hexagonal ZnSe (zinc(II) selenide) (P63/mmc, #194)
functional: WC
density of states within about 0.2 eV of the Fermi energy: 0.121 states/eV per atom

hexagonal Nb2Ge (P-62m, #189)
functional: WC
density of states within about 0.2 eV of the Fermi energy: 0.960 states/eV per atom